r²SCAN molecular dynamics run on Si0.5Ge0.5(100)-(2×1) with one H per dimer atom and 4.9 Cl per nm² substituted for H, recoil ejection of GeCl from the surface, kick along the outward normal to the group GeCl as a whole, which has 2 Ge-Si and 1 Ge-Ge bonds to the surface and whose Ge lies 2.10 Å below the highest atom, 1.22 nm² cell at 0 K, one trajectory after a recoil of 7.221 eV finished: Δz(GeCl, t = 185.59 fs) = 3.50 Å